dimolybdenum nitride (Mo2N) (#166) by LDA -> density of electronic states g(E) within roughly 0.2 eV on either side of the Fermi level 0.577 states/eV per atom, Fermi velocity averaged over the Fermi surface 4.024 10⁵ m/s
VMoO5 (I4mm), on the lattice of HfMoO5 by revTPSS -> density of electronic states g(E) within roughly 0.2 eV on either side of the Fermi level 0.371 states/eV per atom
copper indium telluride (CuInTe2) (#12), biaxial ε_∥ = -1%, (100) plane by PBE -> density of electronic states g(E) within roughly 0.2 eV on either side of the Fermi level 0.644 states/eV per atom, Fermi velocity averaged over the Fermi surface 5.765 10⁵ m/s, strain energy per atom 1.263 meV atom⁻¹, mean in-plane normal stress in the tension-positive convention -0.640 GPa
Sn2Au2CuAg (#71) by PBE+rVV10L -> density of electronic states g(E) within roughly 0.2 eV on either side of the Fermi level 0.352 states/eV per atom
MnMoP2 (#164), cell parameters taken from CrMnP2 by revPBE -> density of electronic states g(E) within roughly 0.2 eV on either side of the Fermi level 0.432 states/eV per atom, Fermi velocity averaged over the Fermi surface 4.098 10⁵ m/s, spin polarisation near the Fermi level -7.52 %, largest single-site spin moment (m_max) 1.368 μ_B
ordered Ta0.25Nb0.75P (#25) by r2SCAN (remark: doubtful: the k-mesh, or the interpolation on it, may be too coarse) -> density of electronic states g(E) within roughly 0.2 eV on either side of the Fermi level 0.103 states/eV per atom
Li3Ti (#221) by r2SCAN -> density of electronic states g(E) within roughly 0.2 eV on either side of the Fermi level 1.036 states/eV per atom, Fermi velocity averaged over the Fermi surface 1.960 10⁵ m/s
aluminum (Al) by PBEsol -> density of electronic states g(E) within roughly 0.2 eV on either side of the Fermi level 0.391 states/eV per atom, Fermi velocity averaged over the Fermi surface 14.95 10⁵ m/s, Voigt–Reuss–Hill shear modulus 34.67 GPa, Young's modulus (Voigt–Reuss–Hill average) 91.31 GPa, elastic constant C11 122.0 GPa, elastic constant C12 63.48 GPa; vs experiment: shear modulus = 26.5 GPa (fcc, polycrystal), Young's modulus = 71 GPa (in tension), C11 = 107 GPa (fcc, single crystal), C12 = 62.2 GPa (fcc, single crystal, 298 K)
ordered Sn0.5Ge0.5 (#119) by LDA (VWN) -> density of electronic states g(E) within roughly 0.2 eV on either side of the Fermi level 0.462 states/eV per atom, Fermi velocity averaged over the Fermi surface 12.06 10⁵ m/s
Re7W3 (#156) by PBEsol -> density of electronic states g(E) within roughly 0.2 eV on either side of the Fermi level 0.941 states/eV per atom
AuPd (#166), biaxial ε_∥ = +3.6%, (10-10) plane by PBE -> density of electronic states g(E) within roughly 0.2 eV on either side of the Fermi level 0.680 states/eV per atom, Fermi velocity averaged over the Fermi surface 4.961 10⁵ m/s, strain energy per atom 22.44 meV atom⁻¹, mean in-plane normal stress in the tension-positive convention 6.002 GPa
HgSiSb2 (#160), cell parameters taken from PbSiSb2 by PBE+D3(BJ) -> density of electronic states g(E) within roughly 0.2 eV on either side of the Fermi level 0.792 states/eV per atom, Fermi velocity averaged over the Fermi surface 3.769 10⁵ m/s
WPBr (#187), under 1 GPa by PBE+D3(BJ) -> density of electronic states g(E) within roughly 0.2 eV on either side of the Fermi level 0.805 states/eV per atom
Pd2BaP2 (#123) by PBE -> density of electronic states g(E) within roughly 0.2 eV on either side of the Fermi level 0.276 states/eV per atom
Nb4CN3 (#221) by AM05 (remark: doubtful) -> density of electronic states g(E) within roughly 0.2 eV on either side of the Fermi level 0.513 states/eV per atom
PbLi2NP (#123), cell parameters taken from Li2PbNAs by PBE+D3(BJ) -> density of electronic states g(E) within roughly 0.2 eV on either side of the Fermi level 0.520 states/eV per atom